Relaxed structures from a DFT study of Ge on Ga's site near the interface of amorphous Al2O3 on amorphous InGaZnO4

They can include metastable forms and reference structures, such as a clean host or a free molecule. Learned potentials proposed many of the starting structures, and made any amorphous part.

A periodic cell (Al52Ga19GeIn20O158Zn20, charge +1), relaxed in r2SCAN:
270
Lattice="11 0 0 0 11 0 0 0 25.6374" pbc="T T T"
Ge 8.322 3.741 0.223
O 7.583 9.382 0.191
O 0.285 9.857 0.236
In 2.592 3.906 0.512
Zn 3.513 0.491 0.687
O 5.717 7.159 0.685
Zn 6.693 10.907 0.837
Ga 5.691 5.278 1.115
O 8.894 5.273 1.069
In 10.947 6.082 1.127
In 3.58 7.479 1.103
O 1.394 7.656 1.116
In 9.42 9.027 1.059
O 5.818 3.182 1.176
O 3.838 5.352 1.327
O 9.026 2.709 1.52
O 3.04 2.151 1.65
Zn 10.985 2.819 1.649
O 3.329 9.758 1.599
O 0.294 0.904 1.732
Zn 1.454 9.569 1.85
O 0.878 4.429 2.167
O 5.67 0.238 2.405
O 9.651 7.445 2.51
O 8.746 10.494 2.488
Ga 5.787 2.077 2.581
O 6.387 5.509 2.888
Zn 8.425 5.772 2.973
Ga 10.322 0.212 3.121
O 4.297 7.654 3.112
Ga 2.829 1.978 3.46
Zn 8.846 2.83 3.492
O 0.375 9.653 3.487
In 4.228 9.826 3.534
O 1.075 6.67 3.689
O 7.192 1.979 3.753
O 4.588 2.628 3.903
Zn 4.986 4.651 4.01
Ga 1.317 4.829 3.966
Ga 10.729 7.893 3.965
O 2.847 0.307 4.161
O 9.339 4.502 4.236
In 7.379 10.871 4.204
O 1.581 2.961 4.334
Zn 2.886 7.058 4.313
In 6.036 7.289 4.321
O 10.064 1.418 4.479
O 6.013 9.353 4.479
O 3.191 5.122 4.565
O 7.934 6.853 5.014
O 2.941 8.788 5.144
Zn 1.555 10.117 5.053
Ga 5.66 2.383 5.55
O 6.186 4.164 5.527
O 8.777 10.04 5.538
Zn 0.102 2.914 5.663
O 10.65 8.073 5.756
O 0.827 4.881 5.889
O 6.573 0.877 5.959
In 8.294 4.938 5.976
O 5.024 6.777 6.123
In 2.759 4.034 6.407
In 9.764 0.53 6.554
O 4.089 2.3 6.594
In 8.681 8.203 6.633
O 0.818 10.719 6.743
Zn 0.291 6.508 6.758
O 9.675 2.628 7.011
In 3.878 8.269 6.959
Zn 2.701 0.894 7.114
O 1.456 2.507 7.182
O 4.133 10.37 7.324
Zn 5.644 5.372 7.388
O 9.408 6.258 7.395
O 1.737 7.658 7.622
In 6.343 10.8 7.696
O 7.412 4.426 7.804
O 7.013 8.78 7.79
Ga 0.801 9.269 7.925
O 3.986 4.49 8.029
O 8.414 0.4 8.2
In 8.059 2.549 8.53
O 6.046 1.872 8.636
Ga 4.377 2.696 8.565
O 10.096 9.003 8.607
In 0.228 3.054 8.813
Zn 8.518 5.514 9.041
O 3.306 1.15 9.109
O 4.188 8.301 9.064
Ga 3.859 10.193 9.242
O 5.926 6.096 9.269
O 1.938 9.747 9.362
O 10.923 1.094 9.484
Zn 2.245 7.571 9.59
O 9.426 3.808 9.652
In 6.306 8.132 9.664
O 5.685 10.38 9.822
O 1.677 3.915 10.006
Zn 1.623 0.52 10.088
In 9.331 10.969 10.087
O 8.31 7.069 10.234
Ga 9.979 7.907 10.153
Ga 4.696 5.273 10.342
O 4.524 3.409 10.386
O 0.478 6.923 10.392
Zn 6.073 1.278 10.55
O 8.023 1.551 10.601
O 3.203 6.388 10.769
Ga 2.862 3.023 11.192
O 9.751 9.369 11.325
In 1.192 5.333 11.617
O 2.161 1.412 11.662
In 9.178 2.877 11.735
O 3.42 9.35 11.781
O 5.443 5.915 12.015
Zn 7.537 6.302 11.983
Ga 4.244 7.497 11.961
O 5.928 8.465 11.96
O 5.204 1.216 12.234
O 10.97 3.659 12.275
O 8.134 4.563 12.408
Zn 5.032 10.314 12.372
O 2.823 4.231 12.553
O 10.097 1.037 12.698
Ga 0.915 1.282 12.986
Ga 9.819 8.965 13.145
O 8.338 7.756 13.244
Ga 2.31 9.113 13.27
Zn 4.354 4.89 13.426
O 0.567 8.288 13.412
O 3.269 7.362 13.49
Ga 5.94 2.04 13.662
O 7.797 2.191 13.737
O 0.566 5.63 13.653
Ga 6.721 8.444 13.77
O 1.562 10.765 13.82
O 5.881 3.843 14.016
O 6.284 10.2 14.045
Al 0.077 3.998 14.069
Al 7.758 4.067 14.057
O 0.953 2.473 14.341
Al 0.668 7.009 14.658
O 9.531 9.952 14.654
In 9.328 1.078 14.764
O 9.444 3.787 14.845
O 7.493 5.591 15.038
O 3.162 9.267 15.062
O 5.754 7.619 15.213
O 4.145 5.716 15.332
Al 3.671 7.535 15.303
O 5.333 1.458 15.351
Al 1.984 10.486 15.538
Al 6.206 10.944 15.645
O 2.007 6.798 15.743
O 10.257 7.274 15.665
O 3.093 3.415 15.802
Al 5.846 5.712 15.809
Al 8.682 6.522 16.023
Al 1.439 2.526 16.068
O 0.691 4.272 16.053
Al 2.476 5.064 16.07
O 7.836 0.352 16.208
Al 9.877 9.014 16.17
O 2.292 1.004 16.285
O 8.199 8.258 16.346
O 0.567 9.695 16.31
Al 4.628 2.784 16.372
O 10.557 1.876 16.501
Al 9.843 3.585 16.657
O 5.769 4.122 16.754
O 5.572 9.771 16.787
Al 6.534 8.229 16.918
O 8.965 5.173 17.183
O 8.096 2.843 17.257
O 3.995 7.692 17.29
O 6.657 6.402 17.366
Al 7.296 4.366 17.604
O 2.821 10.217 17.747
Al 7.913 1.18 17.761
O 4.343 1.971 17.901
O 2.541 5.215 17.851
Al 4.253 9.329 17.862
O 1.581 2.585 18.042
Al 1.089 9.631 18.001
Al 2.697 1.083 18.119
Al 2.759 6.889 18.307
O 10.175 9.131 18.367
O 10.367 3.543 18.479
O 1.405 7.989 18.497
Al 10.906 1.789 18.583
Al 1.182 4.301 18.647
O 6.509 0.555 18.658
O 9.331 0.826 18.742
O 6.744 8.519 18.712
O 0.888 0.199 18.806
O 0.174 5.784 18.909
Al 9.487 5.086 19.15
Al 7.231 6.81 19.131
Al 10.727 7.496 19.15
O 7.498 4.799 19.315
O 8.982 6.888 19.267
Al 5.156 1.561 19.445
Al 9.509 10.293 19.589
O 4.594 9.386 19.667
Al 6.415 10 19.788
O 3.41 0.951 19.883
O 3.48 6.739 19.929
O 0.447 1.895 20.399
O 6.02 2.874 20.416
O 1.862 4.206 20.371
O 6.002 6.434 20.385
O 8.037 10.136 20.49
Al 0.983 0.197 20.684
Al 4.858 7.782 20.748
Al 6.235 4.676 20.794
O 5.654 0.416 20.921
O 9.8 4.77 20.874
O 0.134 7.644 20.88
O 2.136 9.797 20.855
Al 3.798 10.547 20.935
Al 2.945 5.458 21.032
O 10.474 10.332 21.028
Al 1.201 2.98 21.493
O 6.192 8.827 21.508
Al 10.98 5.988 21.6
O 4.387 4.595 21.663
Al 1.704 8.2 21.738
Al 6.614 1.787 21.756
O 3.613 8.157 22.03
O 1.739 6.254 22.061
Al 7.643 9.583 22.115
O 8.303 2.296 22.295
O 7.296 4.795 22.299
Al 9.088 4.129 22.41
O 0.997 0.456 22.512
O 2.623 2.504 22.55
O 0.083 3.657 22.651
Al 10.64 10.201 22.827
O 3.887 10.961 22.757
Al 4.129 3.365 22.918
O 9.879 6.026 22.975
O 9.099 9.046 22.961
O 7.122 0.078 23.119
O 5.594 2.354 23.113
Al 2.452 0.859 23.307
O 0.797 8.829 23.26
Al 4.175 7.86 23.649
Al 6.675 5.697 23.693
O 5.134 6.433 23.665
Al 9.327 7.452 23.749
Al 5.378 10.812 23.723
Al 8.447 1.297 23.782
O 9.954 0.422 24.164
O 7.647 7.109 24.191
O 5.378 9.107 24.244
O 9.296 3.846 24.354
Al 0.092 3.862 24.363
O 4.082 3.441 24.693
O 2.854 7.993 24.77
O 2.128 0.502 24.963
Al 5.712 2.596 25.038
Al 1.07 8.35 25.002
O 7.53 2.078 25.11
O 6.742 4.593 25.151
O 1.048 5.074 25.183
O 10.289 7.612 25.231
Al 6.557 8.121 25.156
O 5.244 0.752 25.251
O 0.525 2.5 25.365
Al 0.397 0.682 25.495

A periodic cell (Al52Ga19GeIn20O158Zn20, net moment 1 μB), relaxed in r2SCAN:
270
Lattice="11 0 0 0 11 0 0 0 25.6374" pbc="T T T"
Ge 8.345 3.751 0.171
O 7.589 9.414 0.171
O 0.295 9.878 0.194
In 2.59 3.926 0.502
Zn 3.541 0.514 0.704
O 5.715 7.16 0.66
Zn 6.789 10.977 0.872
O 8.904 5.287 1.001
In 9.429 9.049 1.031
Ga 5.686 5.28 1.106
In 3.578 7.501 1.098
O 1.389 7.687 1.114
O 5.794 3.206 1.155
In 10.952 6.108 1.161
O 3.834 5.373 1.309
O 9.043 2.731 1.476
Zn 10.997 2.842 1.611
O 3.326 9.775 1.593
O 0.291 0.927 1.687
O 3.034 2.177 1.65
Zn 1.448 9.605 1.833
O 0.887 4.436 2.165
O 5.663 0.27 2.393
O 8.708 10.556 2.409
O 9.624 7.466 2.492
Ga 5.767 2.113 2.574
O 6.384 5.518 2.867
Zn 8.407 5.792 2.934
Ga 10.294 0.244 3.069
O 4.283 7.669 3.105
Ga 2.811 2.007 3.461
Zn 8.85 2.864 3.458
O 0.337 9.682 3.454
In 4.207 9.848 3.534
O 7.194 2.018 3.716
O 1.039 6.688 3.661
O 4.572 2.659 3.9
Zn 4.97 4.686 4.006
Ga 1.299 4.849 3.968
Ga 10.699 7.92 3.956
O 2.819 0.329 4.144
O 9.34 4.543 4.194
In 7.343 10.906 4.168
O 1.573 2.988 4.349
Zn 2.853 7.086 4.293
In 6.021 7.311 4.321
O 10.058 1.453 4.424
O 5.99 9.376 4.474
O 3.174 5.157 4.562
O 7.922 6.87 4.999
Zn 1.519 10.145 5.036
O 2.907 8.812 5.13
O 6.171 4.194 5.515
O 8.757 10.054 5.467
Ga 5.63 2.421 5.551
Zn 0.096 2.958 5.672
O 10.639 8.112 5.749
O 6.536 0.903 5.924
O 0.816 4.923 5.888
In 8.296 4.947 5.956
O 5.01 6.809 6.128
In 2.746 4.086 6.426
In 9.737 0.566 6.467
O 4.064 2.337 6.601
In 8.647 8.226 6.593
O 0.799 10.759 6.737
Zn 0.272 6.547 6.763
In 3.846 8.297 6.949
O 9.641 2.667 6.961
Zn 2.665 0.933 7.118
O 1.436 2.552 7.195
O 4.103 10.406 7.314
Zn 5.642 5.408 7.384
O 9.391 6.295 7.387
O 1.713 7.698 7.629
In 6.315 10.826 7.667
O 7.395 4.451 7.789
O 7.008 8.818 7.788
Ga 0.787 9.314 7.925
O 3.988 4.523 8.047
O 8.4 0.429 8.122
In 8.048 2.564 8.494
O 6.036 1.883 8.625
Ga 4.37 2.721 8.566
O 10.088 9.053 8.643
In 0.221 3.078 8.834
Zn 8.502 5.534 9.023
O 3.281 1.188 9.127
O 4.168 8.336 9.059
Ga 3.839 10.235 9.228
O 5.925 6.127 9.276
O 1.923 9.786 9.372
O 10.899 1.145 9.571
O 9.396 3.814 9.633
Zn 2.247 7.619 9.596
In 6.293 8.165 9.661
O 5.657 10.406 9.823
O 1.712 3.912 10.005
In 9.318 10.908 9.968
Zn 1.6 0.54 10.138
O 8.313 7.072 10.243
Ga 9.981 7.908 10.165
Ga 4.697 5.288 10.339
O 4.548 3.419 10.39
O 0.494 6.943 10.405
Zn 6.08 1.284 10.546
O 8.033 1.498 10.58
O 3.206 6.413 10.772
Ga 2.887 3.008 11.19
O 9.769 9.382 11.329
In 1.254 5.356 11.598
O 2.173 1.413 11.719
In 9.168 2.839 11.691
O 3.393 9.361 11.826
O 5.446 5.929 12.019
Zn 7.534 6.272 11.967
Ga 4.236 7.513 11.978
O 5.906 8.489 11.97
O 5.22 1.228 12.247
O 10.942 3.712 12.169
O 8.137 4.531 12.411
Zn 5.025 10.33 12.367
O 2.852 4.235 12.535
O 10.131 1.124 12.801
Ga 0.955 1.3 13.074
Ga 9.811 8.931 13.125
O 8.321 7.735 13.234
Ga 2.297 9.123 13.315
Zn 4.366 4.898 13.43
O 0.567 8.266 13.432
O 3.27 7.355 13.512
Ga 5.942 2.042 13.688
O 0.639 5.585 13.688
O 7.797 2.194 13.805
Ga 6.711 8.44 13.766
Al 0.008 3.987 13.916
O 1.536 10.766 13.905
O 5.881 3.845 14.025
Al 7.765 4.063 14.069
O 6.28 10.198 14.06
O 1.002 2.604 14.351
O 9.513 9.921 14.626
Al 0.681 6.979 14.669
In 9.316 1.049 14.797
O 9.485 3.859 14.851
O 7.483 5.58 15.05
O 3.139 9.25 15.097
O 5.754 7.619 15.224
O 4.15 5.708 15.349
Al 3.676 7.525 15.322
O 5.332 1.451 15.376
O 10.244 7.235 15.639
Al 1.969 10.456 15.629
Al 6.204 10.933 15.66
O 3.088 3.411 15.843
Al 5.846 5.698 15.832
O 2.008 6.786 15.772
Al 8.677 6.486 16.044
Al 1.416 2.536 16.105
Al 2.505 5.065 16.115
Al 9.861 8.974 16.11
O 7.84 0.299 16.234
O 2.263 1.008 16.305
O 10.547 1.872 16.449
Al 4.616 2.765 16.405
O 0.721 4.268 16.376
O 8.208 8.232 16.369
O 0.514 9.671 16.366
Al 9.857 3.578 16.677
O 5.759 4.105 16.777
O 5.561 9.766 16.801
Al 6.531 8.223 16.931
O 8.083 2.802 17.235
O 8.935 5.141 17.204
O 4 7.692 17.302
O 6.646 6.4 17.379
Al 7.293 4.316 17.62
O 2.77 10.187 17.724
Al 7.919 1.15 17.776
O 4.32 1.935 17.922
O 2.62 5.225 17.887
Al 4.23 9.333 17.862
Al 2.665 1.056 18.148
O 1.558 2.538 18.107
Al 1.028 9.59 18.07
Al 2.777 6.896 18.335
O 10.305 3.486 18.52
Al 1.144 4.321 18.486
O 10.192 9.085 18.493
O 1.406 7.957 18.553
O 6.507 0.538 18.667
Al 10.905 1.785 18.686
O 6.764 8.515 18.722
O 9.339 0.802 18.762
O 0.119 5.754 18.828
O 0.876 0.182 18.86
Al 7.224 6.795 19.139
Al 9.472 5.045 19.195
Al 10.717 7.434 19.231
O 7.467 4.756 19.327
O 8.96 6.841 19.334
Al 5.136 1.519 19.461
Al 9.511 10.278 19.634
O 4.591 9.373 19.658
Al 6.417 9.985 19.798
O 3.395 0.891 19.9
O 3.487 6.766 19.957
O 1.842 4.263 20.305
O 5.994 2.842 20.415
O 5.985 6.42 20.374
O 0.442 1.882 20.484
O 8.03 10.157 20.516
Al 0.982 0.174 20.737
Al 6.178 4.655 20.77
Al 4.866 7.779 20.755
O 5.644 0.387 20.928
O 9.781 4.693 20.915
O 0.16 7.473 20.95
O 2.104 9.756 20.862
Al 2.953 5.458 21.014
Al 3.778 10.479 20.964
O 10.468 10.315 21.075
Al 1.286 3.024 21.445
O 6.211 8.808 21.499
O 4.386 4.568 21.622
Al 6.598 1.757 21.752
Al 0.077 5.785 21.752
Al 1.698 8.147 21.756
O 3.638 8.235 22.024
O 1.847 6.255 22.142
Al 7.64 9.583 22.131
O 8.274 2.319 22.277
O 7.212 4.815 22.294
Al 8.93 4.186 22.402
O 2.673 2.458 22.487
O 1.01 0.413 22.562
O 0.388 3.949 22.624
O 3.897 10.945 22.773
Al 4.137 3.358 22.898
Al 10.637 10.18 22.864
O 9.814 5.98 23.003
O 9.089 9.041 22.98
O 7.123 0.093 23.114
O 5.595 2.349 23.11
Al 2.475 0.855 23.313
O 0.786 8.797 23.262
O 5.069 6.423 23.629
Al 4.164 7.883 23.644
Al 6.617 5.727 23.693
Al 9.309 7.439 23.75
Al 5.385 10.822 23.744
Al 8.452 1.326 23.767
O 9.946 0.442 24.155
O 7.611 7.126 24.173
O 5.384 9.11 24.238
O 9.325 3.773 24.263
Al 0.127 3.931 24.328
O 4.072 3.451 24.669
O 2.853 8.021 24.771
O 2.157 0.541 24.976
Al 5.705 2.606 25.029
Al 1.067 8.35 25.002
O 7.529 2.091 25.102
O 6.749 4.594 25.115
O 1.038 5.127 25.212
O 10.28 7.617 25.224
Al 6.562 8.155 25.168
O 5.26 0.768 25.26
O 0.544 2.538 25.305
Al 0.414 0.711 25.464

A periodic cell (Al52Ga19GeIn20O158Zn20, net moment 1 μB), relaxed in r2SCAN:
270
Lattice="11 0 0 0 11 0 0 0 25.6374" pbc="T T T"
Ge 8.31 3.756 0.193
O 7.586 9.404 0.207
O 0.29 9.869 0.217
In 2.587 3.917 0.521
Zn 3.57 0.486 0.726
O 5.703 7.165 0.655
Zn 6.655 10.877 0.889
O 8.895 5.29 1.019
Ga 5.684 5.286 1.118
In 10.948 6.086 1.126
In 3.574 7.5 1.119
O 1.384 7.658 1.104
In 9.429 9.044 1.092
O 5.828 3.208 1.163
O 3.831 5.372 1.326
O 8.998 2.726 1.494
O 3.031 2.169 1.64
Zn 10.954 2.819 1.648
O 3.314 9.72 1.595
O 0.303 0.908 1.714
Zn 1.447 9.571 1.848
O 5.432 0.317 2.239
O 0.862 4.422 2.166
O 9.665 7.434 2.509
Ga 5.75 2.091 2.566
O 8.762 10.473 2.562
O 6.391 5.534 2.881
Zn 8.419 5.77 2.921
Ga 10.351 0.237 3.128
O 4.34 7.678 3.127
Ga 2.84 1.979 3.45
Zn 8.791 2.822 3.47
O 0.382 9.652 3.489
In 4.276 9.855 3.522
O 7.139 1.916 3.749
O 1.109 6.667 3.68
O 4.583 2.66 3.903
Zn 4.989 4.696 4.036
Ga 1.294 4.815 3.97
Ga 10.751 7.873 3.967
O 2.864 0.305 4.152
O 9.278 4.512 4.19
O 1.597 2.945 4.34
Zn 2.918 7.068 4.329
In 6.101 7.361 4.313
O 10.006 1.483 4.399
O 6.137 9.445 4.367
In 7.59 10.924 4.428
O 3.177 5.129 4.575
O 7.981 6.922 5.04
Zn 1.581 10.088 5.029
O 3.01 8.798 5.169
Ga 5.68 2.37 5.532
O 6.19 4.159 5.523
Zn 0.052 2.741 5.621
O 10.72 8.05 5.761
O 8.917 10.135 5.824
O 0.76 4.804 5.861
In 8.282 4.979 5.945
O 6.649 0.932 6.079
O 5.089 6.772 6.1
In 2.716 3.974 6.358
O 4.086 2.261 6.561
Zn 0.311 6.445 6.734
In 8.747 8.205 6.7
O 0.969 10.652 6.784
In 3.956 8.242 6.978
In 9.923 0.389 7.139
Zn 2.736 0.827 7.075
O 9.688 2.517 7.107
O 1.442 2.447 7.157
Zn 5.632 5.33 7.363
O 9.432 6.231 7.39
O 4.206 10.336 7.383
O 1.83 7.532 7.609
O 7.421 4.428 7.786
O 6.995 8.775 7.8
In 6.362 10.811 7.8
Ga 0.897 9.13 7.865
O 3.951 4.466 7.992
O 8.336 0.359 8.541
In 8.012 2.558 8.543
Ga 4.321 2.679 8.516
O 10.165 8.909 8.482
O 5.996 1.887 8.653
In 0.21 3.069 8.757
Zn 8.511 5.537 9.015
O 3.267 1.138 9.086
O 4.213 8.264 9.106
O 10.834 1.013 9.316
O 5.925 6.05 9.271
Ga 3.849 10.157 9.288
O 1.947 9.684 9.36
O 9.433 3.853 9.646
Zn 2.255 7.521 9.593
In 6.322 8.099 9.655
Zn 1.559 0.501 9.954
O 1.628 3.915 10.006
O 5.614 10.414 9.975
Ga 9.983 7.961 10.103
O 8.314 7.093 10.226
Ga 4.686 5.244 10.335
O 4.485 3.377 10.379
O 0.468 6.949 10.416
In 9.285 0.221 10.522
Zn 5.943 1.443 10.578
O 7.881 1.794 10.715
O 3.182 6.339 10.791
Ga 2.813 3.003 11.167
O 9.745 9.37 11.333
O 2.064 1.39 11.564
In 1.191 5.346 11.622
In 9.144 3.105 11.689
O 3.434 9.313 11.77
O 5.412 5.88 12.019
Zn 7.494 6.386 11.977
Ga 4.237 7.47 11.966
O 5.946 8.408 12
Zn 5.107 10.3 12.21
O 5.143 1.223 12.29
O 10.973 3.661 12.306
O 10.049 1.021 12.504
O 8.116 4.683 12.489
O 2.783 4.169 12.574
Ga 0.864 1.268 12.915
Ga 9.822 8.937 13.144
Ga 2.318 9.117 13.248
O 8.335 7.764 13.296
Zn 4.334 4.846 13.415
O 0.572 8.292 13.424
O 3.253 7.354 13.496
Ga 5.945 2.02 13.686
O 0.559 5.634 13.661
O 7.805 2.212 13.78
Ga 6.712 8.463 13.803
O 1.536 10.771 13.777
O 5.868 3.828 14.035
O 6.315 10.225 14.047
Al 0.062 4.004 14.1
Al 7.729 4.089 14.098
O 0.793 2.376 14.349
O 9.548 9.991 14.629
Al 0.665 7.015 14.662
In 9.327 1.103 14.762
O 9.422 3.824 14.871
O 7.459 5.601 15.079
O 3.128 9.272 15.057
O 5.73 7.628 15.233
O 4.124 5.712 15.328
Al 3.651 7.541 15.302
O 5.344 1.461 15.385
Al 1.947 10.496 15.499
O 10.247 7.296 15.662
Al 6.217 10.946 15.654
O 3.07 3.397 15.771
Al 5.814 5.734 15.833
O 1.994 6.797 15.757
O 0.692 4.261 16.005
Al 8.675 6.537 16.019
Al 1.404 2.512 16.059
Al 2.47 5.057 16.055
O 7.85 0.352 16.223
Al 9.86 9.04 16.157
O 2.261 0.998 16.276
O 8.184 8.275 16.337
O 0.547 9.716 16.307
Al 4.613 2.791 16.372
O 10.522 1.888 16.53
Al 9.801 3.591 16.675
O 5.736 4.14 16.776
O 5.562 9.778 16.789
Al 6.522 8.239 16.928
O 8.952 5.195 17.193
O 8.069 2.866 17.264
O 3.978 7.702 17.286
O 6.635 6.416 17.388
Al 7.272 4.396 17.612
Al 7.902 1.197 17.768
O 2.529 5.213 17.838
O 2.809 10.23 17.761
O 4.314 1.984 17.901
Al 4.238 9.339 17.86
O 1.563 2.597 18.03
Al 1.078 9.647 17.998
Al 2.677 1.088 18.118
Al 2.74 6.893 18.294
O 10.167 9.15 18.372
O 10.355 3.56 18.481
O 1.393 8.002 18.483
O 6.492 0.57 18.647
Al 10.892 1.805 18.591
Al 1.173 4.311 18.651
O 6.744 8.537 18.714
O 0.873 0.217 18.804
O 9.316 0.851 18.759
O 0.165 5.798 18.884
Al 7.224 6.829 19.143
Al 9.478 5.109 19.152
Al 10.722 7.51 19.151
O 7.492 4.821 19.322
O 8.975 6.909 19.271
Al 5.139 1.575 19.442
Al 9.507 10.313 19.594
O 4.586 9.397 19.662
Al 6.405 10.016 19.79
O 3.392 0.963 19.884
O 3.465 6.753 19.917
O 0.446 1.913 20.401
O 6.016 2.888 20.397
O 1.858 4.221 20.363
O 5.988 6.45 20.384
O 8.031 10.154 20.484
Al 0.983 0.212 20.689
Al 4.848 7.797 20.749
Al 6.218 4.69 20.795
O 2.125 9.804 20.842
O 5.644 0.433 20.907
O 9.797 4.789 20.871
O 0.138 7.641 20.877
Al 3.786 10.555 20.932
Al 2.941 5.475 21.027
O 10.472 10.353 21.032
Al 1.21 2.994 21.495
O 6.188 8.847 21.495
O 4.381 4.602 21.64
Al 10.983 5.989 21.621
Al 6.611 1.803 21.745
Al 1.7 8.213 21.74
O 3.607 8.178 22.025
O 1.744 6.266 22.066
Al 7.641 9.598 22.111
O 8.303 2.314 22.271
O 7.288 4.817 22.289
Al 9.072 4.153 22.406
O 1.011 0.468 22.513
O 2.63 2.516 22.543
O 0.109 3.71 22.639
O 3.887 10.968 22.743
Al 10.638 10.22 22.834
Al 4.128 3.389 22.916
O 9.86 6.049 22.972
O 9.095 9.061 22.952
O 7.12 0.1 23.093
O 5.593 2.389 23.087
Al 2.465 0.873 23.319
O 0.793 8.841 23.252
O 5.115 6.434 23.611
Al 4.17 7.868 23.648
Al 6.663 5.72 23.684
Al 5.381 10.82 23.709
Al 8.449 1.319 23.765
Al 9.317 7.473 23.755
O 9.952 0.438 24.142
O 7.631 7.138 24.176
O 5.384 9.114 24.231
O 9.297 3.854 24.321
Al 0.093 3.873 24.358
O 4.08 3.463 24.686
O 2.848 7.999 24.762
O 2.159 0.521 24.976
Al 5.709 2.607 25.024
Al 1.066 8.358 25.001
O 7.526 2.116 25.07
O 6.736 4.618 25.129
O 5.25 0.776 25.203
O 1.047 5.082 25.177
O 10.28 7.632 25.229
Al 6.562 8.148 25.164
O 0.513 2.505 25.349
Al 0.423 0.691 25.497
